First-principles data

Task: estimate the r²SCAN+rVV10 result for a cubic Rb2O(110)/orthorhombic Sb2Se3(100) stack, coincidence cell 2.
Answer: work of separation 0.778 J m⁻², closest atomic contact across the interface 1.91 Å and interface dipole potential step ΔV -1.82 eV

Task: estimate the r²SCAN+rVV10 result for an orthorhombic NbB(010)/cubic InP(110) stack.
Answer: closest atomic contact across the interface 2.05 Å and interface dipole potential step ΔV -0.867 eV

Q: What does r²SCAN+rVV10 with HSE06 band edges give for Fm-3m Au(100) on Pna21 BiInO3(110) (remark: this method failed a lab check: a barrier's change between two metals on one substrate)?
A: The Schottky barrier height for electrons is 2.10 eV and the Schottky barrier height for holes is 1.73 eV.

Task: estimate the r²SCAN+rVV10 result for a hexagonal YGa2(10-11)/cubic BAs(110) stack.
Answer: closest atomic contact across the interface 2.14 Å and interface dipole potential step ΔV -0.962 eV

Task: estimate the r²SCAN result for the (2 1 1) surface plane of Heusler Cu2HfAl in Fm-3m.
Answer: surface energy 2.0 J m⁻²

Task: estimate the r²SCAN+rVV10 result for a face-centered cubic Pt(111)/rhombohedral Bi3Se4(0001) stack.
Answer: work of separation 1.87 J m⁻², closest atomic contact across the interface 2.45 Å and contact potential V_c 1.09 eV

Task: estimate the r²SCAN+rVV10 with HSE06 band edges result for SiO2(110) (I-42d)/monoclinic Nb2O5(111).
Answer: VBO (SiO2 − Nb2O5) -0.778 eV and CBO (SiO2 − Nb2O5) 2.94 eV

Task: estimate the r²SCAN+rVV10 result for Fm-3m CaO(100) on Fm-3m BaF2(110), fit 2.
Answer: work of separation 0.487 J m⁻², closest atomic contact across the interface 2.44 Å and interface dipole potential step ΔV 0.794 eV

Task: estimate the HSE06 with r²SCAN's spin-orbit shift result for a vertical GeS/HfSe3 heterostructure of monolayers.
Answer: calculated bandgap of HfSe3 1.05 eV and calculated bandgap of GeS 2.38 eV

Q: What does r²SCAN+rVV10 with HSE06 band edges give for tetragonal LaCuOS(102)/tetragonal InGaP2(100) [zincblende (110)]?
A: The VBO (LaCuOS − InGaP2) is -0.124 eV and the CBO (LaCuOS − InGaP2) is 0.952 eV.

Task: estimate the r²SCAN+rVV10 with HSE06 band edges result for antifluorite Be2C(111)/cubic GaAs(111)B.
Answer: VBO (Be2C − GaAs) 0.283 eV and CBO (Be2C − GaAs) 0.886 eV

Task: estimate the r²SCAN+rVV10 result for a monoclinic CuAl(001)/cubic SrZrO3(110) stack.
Answer: closest atomic contact across the interface 1.80 Å and interface dipole potential step ΔV 1.15 eV

Q: What does r²SCAN+rVV10 give for a hexagonal CuScO2(11-20)/cubic ZnSe(100) stack?
A: The work of separation is 0.975 J m⁻², the closest atomic contact across the interface is 1.98 Å and the interface dipole potential step ΔV is -1.29 eV.

Q: What does r²SCAN+rVV10 with HSE06 band edges give for the hexagonal HfB2(10-11)/rhombohedral Ga2O3(0001) interface (remark: this method failed a lab check: a barrier's change between two metals on one substrate)?
A: The Schottky barrier height for electrons is 0.819 eV and the Schottky barrier height for holes is 3.82 eV.

Q: What does r²SCAN give for Tb3Al in Pm-3m?
A: The relative mass increase Δm/m_0 for the first Al uptake step is 2.7 %.

Q: What does r²SCAN give for the Si impurity in Cu at T = 450 K?
A: The grain-boundary segregation free energy ΔG_seg is -0.427 eV, the minimum segregation energy is -0.515 eV and the solute relaxation volume is 0.768 Å3.